Computed values

| Compound | Space group | Theory | Elastic constant (C11) [GPa] | Elastic constant (C12) [GPa] | Elastic constant (C13) [GPa] | Elastic constant (C22) [GPa] | Elastic constant (C23) [GPa] | Elastic constant (C33) [GPa] |
|---|---|---|---|---|---|---|---|---|
| InLa2N | Cmcm, No. 63 | r2SCAN meta-GGA | 110 | 38.0 | 46.5 | 126 | 45.4 | 141 |